{"formula": "Ca and Zr co-doped wurtzite GaN (16.7% and 16.7% of cation sites, respectively)", "case": "(0001) film at +2% biaxial strain, one quasi-random Ga32Ca8Zr8N48 cell", "xc": "r2SCAN+rVV10", "mass density [g/cc]": 5.206, "ω_eff,⊥ of the polar phonons (⊥ c) [1/cm]": 470, "effective polar phonon frequency (∥ c) [1/cm]": 398}
{"formula": "polar Pca2₁ Hf₀.₅Zr₀.₅O₂ with cation-site fractions of 9.38% Sc and 9.38% P", "case": "stress-free, one quasi-random Hf13Zr13Sc3P3O64 cell", "xc": "r2SCAN+rVV10", "mass density [g/cc]": 7.372, "effective polar phonon frequency [1/cm]": 299}
{"formula": "CuAl2", "sg": "I4/mcm", "case": "randomly placed Mo atoms on Al sites, 6.2 per 100 lattice sites, or 9% of the Al sites", "xc": "PBEsol", "ρ [g/cc]": 5.05, "volume change relative to the perfect crystal with the same number of lattice sites (uncertainty at least 0.5 percentage points) [%]": -1.3}
{"formula": "orthorhombic Al1 Y1", "sg": "Cmcm, No. 63", "case": "randomly located aluminum vacancy defects (V_Al), 6.2 per 100 lattice sites, or 12% of the Al sites", "xc": "PBEsol", "remark": "even the perfect host changes shape in PBEsol, so it may not keep this structure; many defects may have changed form on relaxing; a cell changed shape, which a film might not allow; not fully relaxed", "ρ [g/cc]": 3.93, "volume change relative to the perfect crystal with the same number of lattice sites (uncertainty at least 0.5 percentage points) [%]": -3.7}
{"formula": "solid Yb(C11H24N3)(C5H5)2 (C11H24N3 has SMILES CC(C)[N-]C(=NC(C)(C)C)NC(C)C)", "case": "molecular crystal, space group Pbca, 8 formula units per primitive cell", "xc": "rev-vdW-DF2", "ρ [g/cc]": 1.604, "smallest lattice constant [angstrom]": 10.816, "median of the three unit-cell edge lengths [angstrom]": 14.829, "maximum cell length [angstrom]": 25.900}
{"formula": "cubic W", "sg": "Im3̄m, No. 229", "case": "random substitution of tungsten by antimony, 12.0 per 100 lattice sites", "xc": "PBEsol", "ρ [g/cc]": 18.3, "volume change relative to the perfect crystal with the same number of lattice sites (uncertainty at least 0.5 percentage points) [%]": 3.2}
{"formula": "Hf₀.₅Zr₀.₅O₂ (polar orthorhombic Pca2₁) doped with Pr on 6.25% of the cation sublattice and charge-balanced by vacancies on 1.56% of O sites", "case": "stress-free, one quasi-random Hf15Zr15Pr2O63 cell", "xc": "r2SCAN+rVV10", "mass density [g/cc]": 8.122, "effective polar phonon frequency [1/cm]": 297}
{"formula": "cubic Al1 Ni3", "sg": "Pm3̄m, No. 221", "case": "random substitution of nickel by aluminum, 12.0 per 100 lattice sites, or 16% of the Ni sites, begun with parallel moments", "xc": "PBEsol", "ρ [g/cc]": 6.85, "volume change relative to the perfect crystal with the same number of lattice sites (uncertainty at least 0.5 percentage points) [%]": 4.9}
{"formula": "calcium-doped wurtzite ZnS (8.33% of cation sites)", "case": "stress-free, one quasi-random Zn44Ca4S48 cell", "xc": "r2SCAN+rVV10", "mass density [g/cc]": 3.935, "ω_eff,⊥ of the polar phonons (⊥ c) [1/cm]": 274, "effective polar phonon frequency (∥ c) [1/cm]": 256}
{"formula": "solid Lu(C9H15O2)3(phen) (C9H15O2 has SMILES CC(C)C(=O)C=C([O-])C(C)C)", "case": "molecular crystal, space group P21/c, 4 formula units per primitive cell, hypothetical packing copied from the Dy analogue", "xc": "rev-vdW-DF2", "ρ [g/cc]": 1.453, "unique-axis cell parameter [angstrom]": 23.758}
{"formula": "solid Ti2(C5Me5)2F6", "case": "molecular crystal, space group P21/c, 6 formula units per primitive cell", "xc": "rev-vdW-DF2", "ρ [g/cc]": 1.490, "unique-axis cell parameter [angstrom]": 25.963}
{"formula": "cubic N1 Zr1", "sg": "Fm3̄m, No. 225", "case": "random substitution of zirconium by tungsten, 2.9 per 100 lattice sites, or 6% of the Zr sites", "xc": "PBEsol", "ρ [g/cc]": 7.86, "volume change relative to the perfect crystal with the same number of lattice sites (uncertainty at least 0.5 percentage points) [%]": -1.1}
{"formula": "cubic Mo", "sg": "Im3̄m, No. 229", "case": "random substitution of molybdenum by zirconium, 6.0 per 100 lattice sites", "xc": "PBEsol", "ρ [g/cc]": 10.3, "volume change relative to the perfect crystal with the same number of lattice sites (uncertainty at least 0.5 percentage points) [%]": 1.8}